| Crystal | Symmetry | Theory | Remark | Bulk modulus divided by modulus of rigidity | Longitudinal elastic wave velocity (vl) [km s⁻¹] | Transverse wave speed cT [km s⁻¹] | Mean sound speed [km s⁻¹] | TD [K] | Lower limit of lattice thermal conductivity [W/mK] |
|---|---|---|---|---|---|---|---|---|---|
| scandium indium selenide Sc₂InSe | R3̄m | DFT (r2SCAN) | metallic, and in good metals electrons carry most of the heat | 1.94 | 4.89 | 2.70 | 3.01 | 318 | 0.72 |